compound, symmetry, case, functional, remark, d_min(Pb–Pb) [angstrom]
AgCu₇PbN₃, Cm, intermediate pair, DFT (PBEsol), "doubtful: the cells may differ in a second way, such as a distortion that only some of them made, so their differences needn't come from the stated change", 3.385